Computed values

Q: What does r²SCAN+rVV10 give for the (110) surface of NaGe2N3 (space group Cmc21)?
A: The ionization potential (IP) is 4.8 eV.

Q: What does r²SCAN+rVV10 give for Sc6Se2S (space group P-31m)?
A: The modulus of rigidity (G) is 44 GPa and the Young modulus is 110 GPa.